Ti8C2N (space group C2/m), dilute Yb solute by r²SCAN → dilute heat of solution of Yb 1.93 eV, enthalpy of solution of Yb at saturation 1.93 eV, ΔV_rel(Yb) 8.3 Å³